Simulation summary

Calculations on the point defect Ru_Cu in stannite-type CZGSe (site fraction 1/8) with DFT (r2SCAN) yield a M_tot per cell of 2.928 μ_B and a largest local magnetic moment (spin contribution) of 1.866 μ_B.
Calculations on the point defect P_O in spinel magnesium orthogermanate (site fraction 1/32) with BLYP yield a M_tot per cell of 0.999 μ_B and a largest local magnetic moment (spin contribution) of 0.360 μ_B.
With OFR2, we obtain for the neutral point defect V_Ga in Co2Ga2Sn intermetallic (space group P-3m1, No. 164) (30-atom simulation cell) (remark: doubtful) a M_tot per cell of 2.814 μ_B and a largest local magnetic moment (spin contribution) of 0.464 μ_B.
Calculations on the point defect Gd_Cd in stannite CCdTS (space group I-42m, No. 121) (site fraction 1/4) with DFT (r2SCAN) (remark: doubtful) yield a M_tot per cell of 7.336 μ_B and a largest local magnetic moment (spin contribution) of 6.816 μ_B.